Computed values

r2SCAN+rVV10 run on CoCl2(10-14) with one added CoCl2 unit, added Co atom (originally bonded to 4 Cl) carrying 2 HCOO (the surface has 2 Cl fewer), 1.49 nm² cell finished: net Bader charge on the Co atom = 1.28 e, net Bader charge of all ligands = -1.37 e, displacement of the Co atom toward the vacuum = 0.31 Å, minimum Co-surface bond length = 2.25 Å, remaining back-bond count of the Co atom to the surface = 2